First-principles data

## Nb2CSi in No. 44
r2SCAN meta-GGA results
remark: doubtful: the cells may differ in a second way, such as a distortion that only some of them made, so their differences needn't come from the stated change
density of states within about 0.2 eV of the Fermi level: 0.272 states/eV per atom
mean Fermi velocity: 2.751 10⁵ m/s
Drude plasma energy (mean over directions): 1.894 eV
resistivity times mean free path, ρλ (mean over directions): 45.68 10⁻¹⁶ Ω m²

## Al2InYN4 in No. 82, under biaxial strain of +1.5% in the (001) plane
PET-OMAD-S+D3(BJ) (machine-learned potential) results
volume: 13.0 Å³/atom

## AgRbBr2 in No. 166
PBEsol+D3(BJ) results
formation energy: -1.17 eV/atom

## InMnSn in P4/nmm
HSE06 hybrid DFT results
volume: 23.3 Å³/atom

## CdAlLa2 in No. 123
DFT (PBEsol) results
volume: 27.5 Å³/atom

## InAgAuPd in No. 47
PET-OMat-S (machine-learned potential) results
shear modulus (Hill average): 28.79 GPa
Young's modulus (Hill average): 79.51 GPa
Poisson's ratio (Hill average): 0.381
longitudinal speed of sound in a polycrystal: 3.503 km/s
transverse speed of sound in a polycrystal: 1.537 km/s
elastic Debye temperature: 197.4 K

## AuLa2LiO2Se2 in No. 115, (001) biaxial strain, ε_∥ = +2.4%, ε_⊥ = 0
r2SCAN+D3(BJ)-ATM results
remark: without LO-TO splitting
highest zone-center phonon frequency: 422 cm-1

## Bi2Se2IBr in Pm
rVV10 results
volume: 34.3 Å³/atom

## PH2F3 in No. 63, under 1 GPa
r2SCAN+D3(BJ) results
remark: doubtful: it relaxed to a cell whose proportions differ from the given one's by over 8%
lowest optical phonon at the zone centre (negative if imaginary): -33.48 cm⁻¹

## AgPd3Hf2 in No. 99
HSEsol+SOC results
calculated band gap: 0.00 eV

## VSi3C4 in No. 8
r2SCAN meta-GGA results
calculated band gap: 0.00 eV

## RhNaK2H6 in No. 164
DFT (PBEsol) results
volume: 16.3 Å³/atom

## Ca2MoO5 in C2
DFT (PBEsol) results
static dielectric constant: 10.3

## Al2PdPt in No. 225
revTPSS results
calculated band gap: 0.00 eV

## TiTaSi in No. 139
HSE03 results
calculated band gap: 0.00 eV

## Al2Pt2Rh in No. 164
r2SCAN meta-GGA results
lowest optical phonon at the zone centre (negative if imaginary): 115.0 cm⁻¹

## Ga2AlAs3 in P3m1, at 2 GPa
DFT (PBEsol) results
volume: 22.2 Å³/atom

## MnHf2N in No. 63
r2SCAN meta-GGA results
net magnetic moment: 0.91 μB/atom

## AgPd3 in No. 166
PBEsol+DMFT results
largest lasting moment of a d shell in the paramagnet: 0.095 μB
largest instantaneous moment of a d shell: 0.682 μB
mass enhancement of the quasiparticles: 1.192

## HgPb2ZnS4 in No. 111
PBEsol+U results
mean electron effective mass: 0.30 m_e

## Ga2In2N3As in No. 156
HSE03 results
volume: 16.1 Å³/atom

## Hf2SnPtSe8 in P3m1
HSEsol results
calculated band gap: 0.66 eV

## ZrTa5 in No. 65
PET-OMat-S (machine-learned potential) results
remark: without LO-TO splitting
highest zone-center phonon frequency: 175 cm-1

## Ge5Si3 in Pm
MACE-MPA-0 (machine-learned potential) results
formation energy: 0.02 eV/atom